First-principles data

Calculations on SrLi2SiTe4 [I-42m] (+2.4% biaxial strain in the (001) plane, other dimensions held) with hybrid DFT (HSE06) yield a computed minimum direct energy gap of 1.405 eV, a total energy per atom referenced to zero strain of 7.058 meV per atom and a ⟨σ$_∥$⟩ (tension positive) of 1.461 GPa.